formula; symmetry; functional; main peak of electron energy loss by TDDFT [eV]
NpHf4C5; I4/mmm, #139; time-dependent LDA; 22.1
MoReB; Fmmm, #69; time-dependent LDA; 27.2
LiAlS4; P2_1/c, #14; time-dependent LDA; 20.0
LiAlP2S6; R3, #146; time-dependent LDA; 19.7
W2AlB6; R-3m, #166; time-dependent r²SCAN; 25.1
LiHBrCl; Pmn2_1, #31; time-dependent LDA; 19.1
AcCl3; P6_3/m, #176; time-dependent LDA; 24.8
W7ReAlSi3; C2; time-dependent r²SCAN; 23.9